## HgSnSeTe in Pmm2, no. 25, +3% uniaxial strain along [010]
PBE+SOC results
electronic density of states near the Fermi level (within about 0.2 eV): 0.186 states/eV per atom
average band velocity magnitude at E_F: 6.120 10⁵ m/s
strain energy per atom: 6.749 meV/atom
stress along the uniaxial loading direction (positive for tension): 2.201 GPa